Computed values

Q: What does GGA-PBEsol give for KCu3MnS4 (P-43m)?
A: The magnetization M is 0.33 μB/atom.